Calculated properties

Pm-3m SrTiO3(110) on Fd-3m La2Zr2O7(110) by r2SCAN+rVV10 with HSE06 band edges -> valence band offset ΔEv (positive if lower in La2Zr2O7) 0.0277 eV, conduction band offset ΔEc (positive if lower in La2Zr2O7) -2.18 eV
cubic La2O3 (110) on Cu3NbSe4 (110) by r2SCAN+rVV10 -> W_sep 0.954 J/m^2, shortest interatomic distance across the interface 1.86 Å, interface dipole (ID) -1.51 eV
HfSi in contact with GaP (110) by DFT-r2SCAN -> γ_int 0.290 J/m^2
C15 V2Hf in Fd-3m, treated as non-magnetic by DFT-r2SCAN -> density ρ 9.61 g cm⁻³, cohesive energy of the solid 5.17 eV atom⁻¹, electronic density of states at the Fermi level N(EF) 2.508 per eV per atom [measured: V2Hf (Laves C15, Fd-3m): density = 9.3 g/cm³]
WSi2 (101) contact to AlSb (110) by r2SCAN+rVV10 with HSE06 band edges (remark: this method failed a lab check: a barrier's change between two metals on one substrate) -> n-type Schottky barrier 0.635 eV, p-type Schottky barrier 0.919 eV
R-3m BaTiF6(11-20) on P-3m1 CaMg2As2(0001) by r2SCAN+rVV10 -> W_sep 0.572 J/m^2, shortest interatomic distance across the interface 1.92 Å, interface dipole (ID) 0.345 eV
CdO (100) on SrSi6N8 (100) by r2SCAN+rVV10 -> W_sep 2.32 J/m^2, shortest interatomic distance across the interface 1.69 Å, interface dipole (ID) -2.16 eV
CdF2 (110)/AlP (100) interface, fit 4 by r2SCAN+rVV10 with HSE06 band edges -> valence band offset ΔEv (positive if lower in AlP) -3.84 eV, conduction band offset ΔEc (positive if lower in AlP) -0.881 eV